| Formula | Space group | Functional | Density of states within about 0.2 eV of the Fermi energy [states/eV per atom] |
|---|---|---|---|
| tetragonal BaPdAlSi₂ | I4mm | optB88-vdW | 0.369 |
| trigonal Ga$_{2}$Au$_{3}$ | P$\bar{3}$m1, no. 164 | MS-B86bl | 0.291 |